DFT results

DD-PBE0 on HSE06 geometries gives a platinum substitutional on gallium in GaAs (charge -2, spin 1/2, about Cs symmetry, nucleus: As with 4 Ga at 2.45 to 2.47 Å, 6.1 Å from the atom with the most spin, mean of 2 alike) an arsenic-75 quadrupolar coupling constant CQ of -12.9 MHz and a Voronoi spin population of the atom of 0.024 electrons.